Simulation summary

r2SCAN+rVV10 run on TlPuGeS4 (P-1) finished: mean Bader basin volume (Tl) = 30.1 Å³, mean Bader basin volume (Pu) = 20.4 Å³, mean Bader basin volume (Ge) = 12.1 Å³, mean Bader basin volume (S) = 28.5 Å³
DFT-r2SCAN run on MgW2Ir3 (P4/mmm) finished: interband ε2 (3 eV) = 21, interband ε2 (5 eV) = 13